## BaAg2PbSi (space group I4mm)
PET-OMat-S (machine-learned potential) results
shear modulus (Hill average): 21.82 GPa
Young's modulus (Hill average): 57.03 GPa
elastic constant C11: 85.08 GPa
elastic constant C12: 22.39 GPa
elastic constant C13: 40.94 GPa
elastic constant C33: 63.34 GPa

## In4N2AsSb (space group P3m1)
MACE-MPA-0 (machine-learned potential) results
shear modulus (Hill average): 12.63 GPa
Young's modulus (Hill average): 35.31 GPa
elastic constant C11: 71.67 GPa
elastic constant C12: 40.75 GPa
elastic constant C13: 53.30 GPa
elastic constant C33: 97.02 GPa

## TeAsCl (space group P3m1)
DFT (LDA) results
shear modulus (Hill average): 22.32 GPa
Young's modulus (Hill average): 55.82 GPa
elastic constant C11: 90.04 GPa
elastic constant C12: 22.82 GPa
elastic constant C13: 21.59 GPa

## AgCu2PS4 (space group I-42m)
DFT (PBEsol) results
shear modulus (Hill average): 26.43 GPa
Young's modulus (Hill average): 71.85 GPa
elastic constant C11: 112.4 GPa
elastic constant C12: 78.38 GPa
elastic constant C13: 71.96 GPa

## Mn4FeGe (space group Cmmm)
MACE-MPA-0 (machine-learned potential) results
shear modulus (Hill average): 74.11 GPa
Young's modulus (Hill average): 196.4 GPa
Poisson's ratio (Hill average): 0.325
longitudinal speed of sound in a polycrystal: 5.821 km/s
transverse speed of sound in a polycrystal: 2.962 km/s
elastic Debye temperature: 439.0 K

## MnSnCl6 (space group P312), on the lattice of MgSnCl6
DFT (PBEsol) results
shear modulus (Hill average): 18.54 GPa
Young's modulus (Hill average): 47.52 GPa
elastic constant C11: 56.91 GPa
elastic constant C12: 23.41 GPa
elastic constant C13: 24.74 GPa
elastic constant C33: 67.44 GPa

## Na2TlAsO4 (space group I-42m)
SevenNet-l3i5 (machine-learned potential) results
shear modulus (Hill average): 14.92 GPa
Young's modulus (Hill average): 39.98 GPa
elastic constant C11: 82.63 GPa
elastic constant C12: 31.57 GPa
elastic constant C13: 35.80 GPa
elastic constant C33: 37.88 GPa

## BaHgGe (space group P63/mmc)
SevenNet-0 (machine-learned potential) results
shear modulus (Hill average): 11.33 GPa
Young's modulus (Hill average): 30.62 GPa
elastic constant C11: 58.60 GPa
elastic constant C12: 36.18 GPa
elastic constant C13: 24.25 GPa
elastic constant C33: 36.83 GPa